We ran HSE on substitutional sulfur on the oxygen site (S_{O}) in low quartz (SiO2) (total spin moment of 1 μB in the +1 charge state and 0 μB in the 0 charge state) (remark: such barriers missed their lab check, and real ones can be far lower) and found that its classical capture barrier from the configuration-coordinate curves (hole capture at charge 0) is 0.08 eV and its Marcus capture barrier (hole capture at charge 0) is 0.06 eV.

When the Cu-decorated Σ7(321)/[-111] STGB in fcc-Rh (solute coverage 1.23 atoms/nm²) is calculated with GGA-PBEsol (remark: the same calculation in r2SCAN missed its lab check), the segregation energy from its most stable site in bulk Rh (negative if bound) (most stable site) is -0.26 eV.

We ran r2SCAN+rVV10 on a surface Ge atom (bonded to H and 2 Ge, and to Ga of the adsorbate; 0.2 Å above the adsorbate-free surface's top heavy atom) beside reacted GaMe3 (split into C2H6Ga (on Ge) and CH3 (on Si)) on H/Si0.5Ge0.5(100)-(2×1) with two H per dimer, one on each atom (0.82 nm⁻² coverage) (remark: one random arrangement of the alloy; other products may be lower) and found that its bond length Ge-H is 1.55 Å, its shortest bond length Ge-Ge is 2.44 Å, its longest bond length Ge-Ge is 2.46 Å and its bond length Ge-Ga (to the adsorbate) is 2.44 Å.

We ran a collision-limit estimate on ωB97M(2)//PBE0-D3(BJ) with Lindemann falloff on the gas-phase reaction MoO2F → MoOF + O (remark: not checked against measurements) and found that its log10 of an upper bound on the rate constant in s⁻¹ (300 °C, in 100 Pa of N2) is -42.6.

When the gas-phase ion-pair formation e⁻ + GaCl3(PMe3) → GaCl2(PMe3)⁺ + Cl⁻ + e⁻ is calculated with PBE0-D3(BJ)//ωB97X-D3(BJ) (remark: not checked against measurements), the thermochemical threshold energy at 0 K is 6.87 eV.

When an In atom (bonded to 5 O and 1 H; to 5 O without the defect; 1.94 Å from the defect) at interstitial H (charge -1; as H on metal; nearest metals Zn at 1.8 Å, In at 1.9 Å, Zn at 2.5 Å, Ga at 2.8 Å and In at 3.1 Å) in low-density amorphous InGaZnO4 (5.53 g/cm³) is calculated with r²SCAN (remark: such values missed their lab check, which had only other elements; a learned potential made the glass; usually not the lowest form at this charge), the quadrupole coupling C_Q of ¹¹⁵In is -185 MHz and the field-gradient asymmetry η is 0.30.

When Ga on N's site in wurtzite GaN (P63mc) (net spin 1 μB at charge +3 and 2 μB at charge +2, in a metastable form at charge +2) is calculated with r²SCAN (remark: one charge is never the lowest (negative U); this method missed its lab check), the transition level above valence band (+3/+2) is 0.31 eV and the transition level below conduction band (+3/+2) is 2.06 eV.

When Sc dopant on the Hf site at the 180° (100) domain wall in orthorhombic Pca2_1 HfO2 (with the tetragonal pattern reversed and the polar layers in register, charge -1, defect at (0, 0, 0) of the non-polar parent's cell, one defect per 51 Å² of wall) is calculated with PBEsol on r2SCAN+rVV10 geometries (remark: not checked against measurements; uncorrected for its images' field, which can attract the wall), the binding energy to the wall (positive if they attract) is 0.086 eV and the size of its energy difference between the two domains is 0.000 eV.

When non-polar orthorhombic (Pbcn) HfO2 (clamped to the polar phase's (001) plane at -3% biaxial strain, in its own lowest orientation) is calculated with HSE06 on r2SCAN+rVV10 geometries (remark: not checked against measurements), the computed band gap is 6.61 eV.

We ran RPBE//r2SCAN+rVV10 on the etch step (*Si)2(*SiH)SiF + HF(g) + HF(g) → (*Si)2SiF2 + *SiH2 + HF(g) (HF breaking the Si-Si dimer bond, with a second HF as the proton's relay) on (2×1) Si(100) with H on every dimer atom, one each (surface area of 1.18 nm² per cell) (remark: not checked against measurements; other bonds change too; the product probably lies well above its usual form) and found that its reaction energy (from the separated reactants to the separated products) is 0.88 eV.

When tetragonal P42/nmc Hf0.5Zr0.5O2 with Eu substituting 6.25% of the cation sites and charge-compensating vacancies on 1.56% of the O sites (fully relaxed Hf15Zr15Eu2O63 supercell, one special quasi-random structure) is calculated with r²SCAN (remark: not checked against measurements; the tetragonal cell is distorted, and is tetragonal only on average), the mean optical permittivity is 4.84.

We ran RPBE on a regular Si-O bond near the interface of nitrided SiO2 on Si(001) (0.9 Å into the amorphous SiO2 from interface 1, total charge 0, reaction: among the atoms of Si-O + H2, a step that breaks H-H and forms Si-H and O-H) (remark: one path at one site in one model; not checked against measurements) and found that its energy of the initial state relative to the neutral site alone and H2 in the gas is 0.16 eV and its energy of the final state relative to the neutral site alone and H2 in the gas is 2.54 eV.